[DFT-r2SCAN] InGaZnO₄ (amorphous), O atom (bonded to 1 In and 2 Ga; 2.45 Å from the defect) at an O vacancy with one H 3.4 Å away (charge -1; as H on metal; the missing O was bonded to 3 In and 1 Ga; the metals nearest to the vacant site are Ga at 1.5 Å, Zn at 1.9 Å, Ga at 2.2 Å, Zn at 3.2 Å and Ga at 3.3 Å) (remark: such values missed their lab check; a learned potential made the glass; metals trap two of the electrons, and in HSE06 such forms are almost never as stable as charge +1): ¹⁷O NMR quadrupolar coupling parameter C_Q = 6.29 MHz, asymmetry parameter η of the electric field gradient tensor = 0.34
[DFT-r2SCAN] amorphous In-Ga-O with In:Ga = 1:2, O atom (bonded to 2 In and 2 Ga; to 2 In and 1 Ga without the defect; 2.43 Å from the defect) at an O vacancy holding one H (charge +1; as H on metal; the missing O was bonded to 1 In and 3 Ga; nearest metals Ga at 1.9 Å, Ga at 1.9 Å, Ga at 2.4 Å, In at 2.7 Å and Ga at 3.2 Å) (remark: such values missed their lab check; a learned potential made the glass; the sign means little, as η is near 1): ¹⁷O NMR quadrupolar coupling parameter C_Q = 2.60 MHz, asymmetry parameter η of the electric field gradient tensor = 1
[r2SCAN with semicore states] amorphous indium gallium zinc oxide with an atomic ratio of In:Ga:Zn = 3:2:1, O atom (bonded to 1 In and 2 Ga at 1.89 to 2.18 Å), defect-free, melt-quenched sample 6 (remark: such values missed their lab check; a learned potential made the glass): ¹⁷O NMR quadrupolar coupling parameter C_Q = 4.38 MHz
[r2SCAN with semicore states] amorphous In-Ga oxide (In:Ga = 2:1), O atom (bonded to 3 In at 2.07 Å), defect-free, quenched sample 6 (remark: such values missed their lab check; a learned potential made the glass): ¹⁷O NMR quadrupolar coupling parameter C_Q = 5.83 MHz
[r2SCAN with semicore states] amorphous indium gallium zinc oxide with an atomic ratio of In:Ga:Zn = 1:4:1, O atom (bonded to 1 In and 2 Ga at 1.85 to 2.00 Å), defect-free, melt-quenched sample 3 (remark: such values missed their lab check; a learned potential made the glass): ¹⁷O NMR quadrupolar coupling parameter C_Q = 5.69 MHz
[DFT-r2SCAN] amorphous Ga-Zn oxide (Ga:Zn = 1:1), O atom (bonded to 2 Ga and 1 Zn; 3.11 Å from the defect) at an O vacancy (charge +2; the missing O was bonded to 2 Ga and 2 Zn; nearest metals Ga at 2.2 Å, Zn at 2.4 Å, Zn at 2.5 Å, Ga at 2.6 Å and Ga at 3.2 Å) (remark: such values missed their lab check; a learned potential made the glass): ¹⁷O NMR quadrupolar coupling parameter C_Q = 5.06 MHz, asymmetry parameter η of the electric field gradient tensor = 0.39
[LAK on r2SCAN geometries] amorphous Ga-Zn oxide (Ga:Zn = 2:1), O atom (bonded to 3 Ga; 2.35 Å from the defect) at interstitial H (charge -1; as a hydroxyl; nearest metals Ga at 2.5 Å, Ga at 2.5 Å, Ga at 2.6 Å, Ga at 3.0 Å and Ga at 3.1 Å) (remark: such values missed their lab check; a learned potential made the glass; metals trap two of the electrons; includes a lasting rearrangement of the glass): ¹⁷O NMR quadrupolar coupling parameter C_Q = 5.67 MHz
[r2SCAN with semicore states] amorphous Ga-Zn-O with Ga:Zn = 1:2, O atom (bonded to 1 Ga and 3 Zn at 1.87 to 2.13 Å) (the higher in coupling of 2 such), defect-free, melt-quenched sample 7 (remark: such values missed their lab check; a learned potential made the glass): ¹⁷O NMR quadrupolar coupling parameter C_Q = 3.63 MHz
[DFT-r2SCAN] amorphous In-Zn-O with In:Zn = 2:1, O atom (bonded to 1 In and 3 Zn; to 2 In and 2 Zn without the defect; 3.66 Å from the defect) at an O vacancy holding one H (charge -1; as H on metal; the missing O was bonded to 3 In; nearest metals In at 1.7 Å, In at 2.3 Å, In at 2.5 Å, In at 3.0 Å and In at 3.0 Å) (remark: such values missed their lab check; a learned potential made the glass; the structure isn't a minimum in HSE06; it may ionize in a larger cell; metals trap two of the electrons, and in HSE06 such forms are almost never as stable as charge +1): ¹⁷O NMR quadrupolar coupling parameter C_Q = 3.99 MHz, asymmetry parameter η of the electric field gradient tensor = 0.49
[LAK on r2SCAN geometries] amorphous indium gallium zinc oxide with an atomic ratio of In:Ga:Zn = 2:1:3, O atom (bonded to 1 In and 3 Zn at 1.97 to 2.28 Å), defect-free, melt-quenched sample 5 (remark: such values missed their lab check; a learned potential made the glass): ¹⁷O NMR quadrupolar coupling parameter C_Q = -1.20 MHz
[HSE06 on r2SCAN geometries] amorphous Ga-Zn-O with Ga:Zn = 5:1, O atom (bonded to 3 Ga; 3.74 Å from the defect) at interstitial H (charge +1; as a hydroxyl; nearest metals Ga at 2.3 Å, Ga at 2.4 Å, Ga at 2.7 Å, Ga at 2.9 Å and Ga at 3.1 Å) (remark: such values missed their lab check; a learned potential made the glass): ¹⁷O NMR quadrupolar coupling parameter C_Q = 5.72 MHz
[LAK on r2SCAN geometries] amorphous In-Ga oxide (In:Ga = 1:5), O atom (bonded to 1 In and 2 Ga; 3.91 Å from the defect) at interstitial H (charge +1; as a hydroxyl; nearest metals Ga at 2.4 Å, Ga at 2.6 Å, Ga at 2.7 Å, In at 2.8 Å and In at 2.9 Å) (remark: such values missed their lab check; a learned potential made the glass): ¹⁷O NMR quadrupolar coupling parameter C_Q = 3.64 MHz
[LAK on r2SCAN geometries] amorphous In-Zn-O with In:Zn = 5:1, O atom (bonded to 3 In at 2.01 to 2.16 Å), defect-free, melt-quenched sample 5 (remark: such values missed their lab check; a learned potential made the glass): ¹⁷O NMR quadrupolar coupling parameter C_Q = -2.76 MHz
[HSE06 on r2SCAN geometries] amorphous In-Zn oxide (In:Zn = 1:2), O atom (bonded to 2 In and 2 Zn; 3.81 Å from the defect) at interstitial H (charge +1; as a hydroxyl; nearest metals Zn at 2.4 Å, Zn at 2.5 Å, Zn at 2.5 Å, In at 2.6 Å and Zn at 2.6 Å) (remark: such values missed their lab check; a learned potential made the glass): ¹⁷O NMR quadrupolar coupling parameter C_Q = 1.85 MHz
[LAK on r2SCAN geometries] amorphous indium gallium zinc oxide with an atomic ratio of In:Ga:Zn = 2:1:2, O atom (bonded to 1 In, 1 Ga and 2 Zn at 1.84 to 2.21 Å), defect-free, melt-quenched sample 6 (remark: such values missed their lab check; a learned potential made the glass): ¹⁷O NMR quadrupolar coupling parameter C_Q = -2.17 MHz
[r2SCAN with semicore states] amorphous In-Zn-O with In:Zn = 1:1, O atom (bonded to 3 In and 1 Zn at 1.95 to 2.53 Å), defect-free, melt-quenched sample 7 (remark: such values missed their lab check; a learned potential made the glass): ¹⁷O NMR quadrupolar coupling parameter C_Q = -2.19 MHz
[HSE06 on r2SCAN geometries] amorphous indium gallium zinc oxide with an atomic ratio of In:Ga:Zn = 1:1:2, O atom (bonded to 3 In and 1 Zn; 2.66 Å from the defect) at interstitial H (charge +1; as a hydroxyl; nearest metals Zn at 2.4 Å, In at 2.6 Å, In at 2.7 Å, Zn at 2.9 Å and Zn at 3.0 Å) (remark: such values missed their lab check; a learned potential made the glass): ¹⁷O NMR quadrupolar coupling parameter C_Q = 2.55 MHz
[DFT-r2SCAN] amorphous indium gallium zinc oxide with an atomic ratio of In:Ga:Zn = 3:1:1, O atom (bonded to 1 In and 2 Ga; 2.94 Å from the defect) at an O vacancy holding one H (charge +1; as H on metal; the missing O was bonded to 2 In, 1 Ga and 1 Zn; nearest metals Ga at 1.8 Å, Zn at 2.3 Å, In at 2.6 Å, In at 2.9 Å and In at 3.1 Å) (remark: such values missed their lab check; a learned potential made the glass): ¹⁷O NMR quadrupolar coupling parameter C_Q = 5.11 MHz, asymmetry parameter η of the electric field gradient tensor = 0.19
[DFT-r2SCAN] amorphous In-Ga-Zn oxide (In:Ga:Zn = 1:3:6), O atom (bonded to 3 Ga; 3.99 Å from the defect) at interstitial H (charge -1; as a hydroxyl; nearest metals Zn at 2.4 Å, Ga at 2.4 Å, Zn at 2.5 Å, Zn at 2.6 Å and Ga at 2.6 Å) (remark: such values missed their lab check; a learned potential made the glass; metals trap two of the electrons, and in HSE06 such forms are almost never as stable as charge +1; includes a lasting rearrangement of the glass): ¹⁷O NMR quadrupolar coupling parameter C_Q = 6.20 MHz, asymmetry parameter η of the electric field gradient tensor = 0.21
[DFT-r2SCAN] Ga₂O₃ (amorphous), O atom (of a hydroxyl; neighbours Ga at 1.91 Å (which has 5 O), Ga at 1.98 Å (6 O); H at 0.968 Å; 0.97 Å from the defect) at interstitial H (charge -1; as a hydroxyl; nearest metals Ga at 2.4 Å, Ga at 2.6 Å, Ga at 2.8 Å, Ga at 2.8 Å and Ga at 2.9 Å) (remark: such values missed their lab check; a learned potential made the glass; metals trap two of the electrons): ¹⁷O NMR quadrupolar coupling parameter C_Q = -7.14 MHz, asymmetry parameter η of the electric field gradient tensor = 0.56
[HSE06 on r2SCAN geometries] amorphous Ga-Zn-O with Ga:Zn = 1:5, O atom (bonded to 4 Zn; 3.10 Å from the defect) at interstitial H (charge -1; as a hydroxyl; nearest metals Zn at 2.2 Å, Zn at 2.3 Å, Zn at 2.3 Å, Zn at 2.4 Å and Zn at 2.5 Å) (remark: such values missed their lab check; a learned potential made the glass; it may ionize in a larger cell; metals trap two of the electrons, and in HSE06 such forms are almost never as stable as charge +1): ¹⁷O NMR quadrupolar coupling parameter C_Q = -1.35 MHz
[HSE06 on r2SCAN geometries] amorphous indium gallium zinc oxide with an atomic ratio of In:Ga:Zn = 2:3:1, O atom (of a hydroxyl; neighbours In at 2.23 Å (which has 6 O), In at 2.26 Å (5 O), In at 2.40 Å (6 O); H at 0.984 Å; 0.98 Å from the defect) at interstitial H (charge +1; as a hydroxyl; nearest metals Ga at 2.5 Å, In at 2.6 Å, In at 2.6 Å, In at 2.8 Å and Zn at 3.2 Å) (remark: such values missed their lab check; a learned potential made the glass; includes a lasting rearrangement of the glass): ¹⁷O NMR quadrupolar coupling parameter C_Q = -4.95 MHz, asymmetry parameter η of the electric field gradient tensor = 0.24